DFT results

optB86b-vdW gives ZrHfCu in P4/nmm a calculated band gap of 0.00 eV.